F-43m ZnSe(110) on P4/n SrBr2(001); r2SCAN+rVV10; work of separation: 0.336 J/m²; shortest distance across: 2.44 Å; interface dipole: 0.00146 eV
IrO2(101) on a TiO2(101) (P42/mnm) substrate; r2SCAN+rVV10 (remark: this method failed a lab check: work of separation); work of separation: 3.59 J/m²
LiI(100) on a Rh2S3(100) substrate; r2SCAN+rVV10; work of separation: 0.832 J/m²; shortest distance across: 2.46 Å; interface dipole: -1.20 eV
SrTe(100) on a KNdTe2(10-14) substrate; r2SCAN+rVV10; work of separation: 0.797 J/m²; shortest distance across: 3.25 Å; interface dipole: -0.220 eV